Simulation summary

Compound  Space group  Theory  Result  observed
GaSnSbSe5  P-1  r2SCAN+rVV10  mass density 5.47 g cm⁻³; energy relative to competing phases 10 meV atom⁻¹; crystal binding energy relative to isolated atoms 3.31 eV per atom  -
NiMnO3  Pnna  r2SCAN+U  mass density 5.26 g cm⁻³; energy relative to competing phases 117 meV atom⁻¹  -
PbMnZrO5  R32  r2SCAN+U+rVV10  mass density 7.37 g cm⁻³; energy relative to competing phases 55 meV atom⁻¹  -
scandium sesquitelluride  P2_1/m  r2SCAN+rVV10  mass density 5.23 g cm⁻³; crystal binding energy relative to isolated atoms 4.60 eV per atom  Sc2Te3 (phase not stated): density = 5.29 g/cm³, cohesive energy = 4.38 eV per atom (heats of formation)